Calculations on MgCd3Zn2S6 in #8 with r2SCAN yield an effective mass of electrons of 0.19 m0.
Calculations on Pb4SnGeBr12 in C2/m with rVV10 yield an effective mass of electrons of 0.44 m0.
With r2SCAN, we obtain for AgAuHgO4 in P-1 an effective mass of electrons of 1.33 m0.
With rMS-RPBEl, we obtain for TlInCdGeSe4 in #23 an effective mass of electrons of 0.42 m0.
With GLLB-SC, we obtain for HfZr4PtS12 in C2/m an effective mass of electrons of 0.80 m0.
Calculations on a sheet of W2Mo3S2Se8 in Cm (1 layer) with r²SCAN+D3(BJ)-ATM yield an effective mass of electrons of 0.46 m0.
With TM, we obtain for MgAl2Se4 in I-42m an effective mass of electrons of 0.21 m0.
Calculations on Mg2Zn3S4O in #5 with r2SCAN yield an effective mass of electrons of 0.24 m0.
Calculations on FrCrSe2 in R-3m with HSE06 yield an effective mass of electrons of 0.33 m0.
With r2SCAN, we obtain for Sr2Ag2ZrS5 in #12 an effective mass of electrons of 0.50 m0.
Calculations on ordered Al2Se1.5S1.5 in #8 with rVV10 (remark: doubtful) yield an effective mass of electrons of 0.26 m0.
Calculations on Ag4Hf2S4TeSe in #8 with PBEsol yield an effective mass of electrons of 0.27 m0.
Calculations on NaLiMnBr4 in #82 with PBEsol (remark: doubtful: two programs disagree under PBEsol) yield an effective mass of electrons of 6.41 m0.
With HSE06, we obtain for ScIn2Al2N5 in Cm an effective mass of electrons of 0.28 m0.
Calculations on MgBeC in #216 with SG4 yield an effective mass of electrons of 0.28 m0.
Calculations on BeZn3S4 in P-43m with r2SCAN yield an effective mass of electrons of 0.25 m0.